Calculated properties

DFT-PBEsol run on orthorhombic Sr2PtAu (Amm2) finished: formation energy = -0.74 eV per atom
DFT (r2SCAN) run on Pt2AuMg3 (P4/mmm), at 3 GPa finished: density of states within about 0.2 eV of the Fermi level = 0.226 states/eV per atom